Calculated properties

Boltzmann equation in the hybrid HSE06 gives schafarzikite-type MnSb2O4 an off-diagonal share of the lattice thermal conductivity at 300 K in an HSE06 BTE calculation of 15.28 % and an average phonon linewidth-to-frequency ratio at 300 K from the Boltzmann transport equation with HSE06 of 2.73 %.
r2SCAN meta-GGA predicts that a (11-20)-oriented BaYSi4N7 surface (space group P63mc, No. 186) has a surface energy γ of 1.8 J/m2.
r2SCAN meta-GGA predicts that PtSi3P2 (space group P1, No. 1) has a ρ of 5.51 g/cm³, an E_compound − E_competing phases of -61 meV/atom and a cohesive energy (E_coh) of 4.87 eV/atom.
r²SCANh predicts that perovskite CaSnO3 (remark: without LO-TO splitting) has a highest optical phonon frequency at Γ of 746 1/cm.
G0W0@r²SCAN gives Ag7Sn (space group P-6m2, No. 187) (start: r²SCAN) a quasiparticle residue Z_F at the Fermi surface in G₀W₀ starting from r2SCAN of 0.76, a G0W0/r2SCAN relative band narrowing at E_F of -2 % and a G0W0 occupied bandwidth (r2SCAN starting point) of 7.22 eV.
AMSET without the carriers' screening of phonons (r²SCAN's bands fitted to HSE06's, with spin-orbit coupling) predicts that Ca3Cu2(AsO4)4 (space group P1, No. 1) has a μ_n at 900 K from AMSET of 0.0 cm² V⁻¹ s⁻¹, an AMSET power factor at 900 K and optimal electron doping of 0.0 μW/(cm K²), an AMSET-predicted Seebeck coefficient α at 900 K for 10¹⁹ cm⁻³ electron doping of -571 uV/K, a peak dimensionless figure of merit for electron carriers at 900 K with an assumed phonon thermal conductivity κ_ph of 0.00, an AMSET electron mobility along the second-best axis at 900 K of 0.0 cm² V⁻¹ s⁻¹ and an electron POP scattering rate at 900 K (undoped crystal) of 799.3 per ps.
a photodiode's simulation (drift-diffusion, with HSE06's gap and AMSET on r²SCAN's bands) gives scheelite-type AgTcO4 a photodetector bandwidth of 1.22 GHz, a bandwidth-efficiency product of 1.22 GHz, a saturation photocurrent density of 92.5 A/cm² and a quantum efficiency at a wavelength of 193 nm of 100 %.
r²SCAN+rVV10 predicts that Cs2ZnSnTe4 (space group I-42m, No. 121) has a formation energy per atom of -0.8 eV/atom.
r²SCAN+rVV10 gives CaYSi2 (space group Amm2, No. 38) a ρ of 3.45 g/cm³, an E_compound − E_competing phases of 40 meV/atom, a cohesive energy (E_coh) of 4.79 eV/atom and a density of states at the Fermi level of 0.54 per eV per atom.
G0W0 with spin-orbit coupling gives ZnBeTe2 (space group P-4m2, No. 115) a theoretical electronic band gap of 2.7 eV.
r2SCAN meta-GGA gives VIrBe4 (space group F-43m, No. 216) a largest local moment of 1.60 Bohr magnetons, a μ_0M of 0.39 T, an absolute DOS spin polarization at E_F of 82 % and an energy by which FM order is favored over the best competing order of 21 meV per magnetic atom.
r²SCAN+rVV10 predicts that a (0 1 0)-oriented FeSbSe surface (space group P21/c, No. 14) (NM calculation) has a surface energy γ of 1.2 J/m2.
r2SCAN meta-GGA gives BaY2PdO5 (space group P4/mbm, No. 127) a net magnetization of 0.0 μB/atom.
HSE06 hybrid DFT predicts that Mg2ZnTe3 (space group Cc) has a theoretical electronic band gap of 2.9 eV.
G0W0@r²SCAN, before the exciton predicts that NaInGeSe4 (space group I-4, No. 82) has a theoretical G₀W₀ quasiparticle gap (excitonic effects neglected) of 3.11 eV.
r²SCAN+U predicts that 2H-AgCoO2 (space group P63/mmc, No. 194) has a formation energy per atom of -0.9 eV/atom.
HSEsol predicts that Zn2SiTe4 (space group I-42m, No. 121) (remark: without LO-TO splitting) has a highest optical phonon frequency at Γ of 376 1/cm.
the Boltzmann equation for a metal (r²SCAN, scaled by Ziman's formula, with PBEsol's spin-orbit correction) gives MgNi2Sn2 (space group P-3m1, No. 164) (spin-orbit: if heavy) a r2SCAN Ziman electron-phonon resistivity at 77 K, SOC-corrected where applicable of 1.39 μΩ-cm.
r2SCAN meta-GGA gives a (0 0 1)-oriented La4Sn2O surface (space group I4/mmm, No. 139) a surface energy γ of 0.5 J/m2.
HSE06 hybrid DFT predicts that Sc2(SeO3)3 (space group P63/m) has a theoretical electronic band gap of 5.8 eV.
r2SCAN meta-GGA predicts that NaSCN (space group Pnma, No. 62) has a formation energy per atom of -0.4 eV/atom. In the lab, it shows a formation enthalpy of -0.4524 eV/atom (thiocyanate, 298 K).
r2SCAN meta-GGA predicts that α-MoGe2 has a lowest mode Grüneisen parameter among Γ-point phonons above 50 cm⁻¹ of 0.91, a Grüneisen constant of the highest-wavenumber vibration at the Brillouin zone centre of 1.71, a slope of wavenumber versus pressure for the highest mode at the Brillouin zone centre of 2.98 cm⁻¹ per GPa, a maximum zone-center phonon frequency without the nonanalytic correction of 298 1/cm, a pressure derivative of the highest Raman-active phonon frequency of 2.94 cm⁻¹ per GPa and a bulk modulus B under hydrostatic conditions of 171 GPa.
Boltzmann equation in r²SCAN+rVV10 gives Mo2SeS3 (space group P3m1, No. 156) a proportion of κ_L due to wave-like phonon tunnelling at 300 K (Boltzmann equation, r2SCAN) of 0.07 %, a lattice thermal conductivity anisotropy ratio κ_max/κ_min at 300 K (BTE, r2SCAN) of 45.94, a minimum over directions of the lattice thermal conductivity (LTC) at 300 K using r²SCAN with a dispersion correction of 1.78 W/mK, a mean relative phonon linewidth at 300 K (dispersion-corrected r2SCAN) of 0.2 % and a mean κ_lat at T = 300 K obtained by solving the phonon Boltzmann equation with r2SCAN force constants of 55.11 W/mK.
r²SCAN+rVV10 predicts that a (1 1 1)-oriented Hf2NiAs surface (space group P21/m, No. 11) (NM calculation) has a surface energy γ of 1.9 J/m2.